Q: What does HSE12s give for CaLaS2 in P4/mmm?
A: The density of states within about 0.2 eV of the Fermi level is 0.272 states/eV per atom and the mean Fermi velocity is 8.693 10⁵ m/s.

Q: What does DFT (r2SCAN) give for Lu3RhNi2 in P4/mmm (on the lattice of Sc3RhNi2)?
A: The density of states within about 0.2 eV of the Fermi level is 0.511 states/eV per atom.

Q: What does DFT-PBEsol give for NaCl-type CrC?
A: The density of states within about 0.2 eV of the Fermi level is 1.092 states/eV per atom, the mean Fermi velocity is 2.759 10⁵ m/s, the spin polarisation near the Fermi level is 38.66 % and the largest spin moment on one atom is 0.707 μB.

Q: What does DFT-PBEsol give for TaNiP in No. 194 (lattice parameters set to HfNiP values)?
A: The density of states within about 0.2 eV of the Fermi level is 0.330 states/eV per atom, the largest spin moment on one atom is 0.000 μB, the Drude plasma energy (mean over directions) is 1.984 eV, the Drude plasma energy (in the basal plane) is 1.915 eV, the Drude plasma energy (along c) is 2.115 eV and the resistivity times mean free path, ρλ (mean over directions) is 36.85 10⁻¹⁶ Ω m².